Computed values

[DD-PBE0 on HSE06 geometries] GaAs, O-for-As substitution next to a Be-for-Ga substitution, charge -1, spin 1/2, about Cs symmetry, nucleus: As with 4 Ga at 2.44 to 2.46 Å, 2.46 Å from the atom with the most spin (remark: this charge is never the stable one): arsenic-75 quadrupolar coupling constant C_Q = 19.8 MHz, atomic spin population (Voronoi partitioning) = 0.060 electrons